Calculated properties

Q: What does HSE06 ΔSCF on r²SCAN+rVV10 geometries give for an O atom (in C7H5O2Ru; bonded to C; one of 2 alike) of the adsorbed product of the step O-H* + RuCpEt(CO)2 → O-Ru(C5H5)(CO)2* + C2H6 on (101) surface of α-cristobalite SiO2 with a single-silanol density of 4.9 nm⁻² (adsorption density 0.61 nm⁻²) (remark: its lab check passed, but had no case like this; the product may have lower forms)?
A: The core-level O 1s binding energy (from the vacuum level of the adsorbate-free surface, calibrated to one measured line) is 539.68 eV and the core-level O 1s binding-energy shift (relative to the substrate's own line) is 1.73 eV.